Calculations on CaGaAlS4 (Cmcm) with r²SCAN yield an energy separation between the two highest valence bands of 0.09 eV.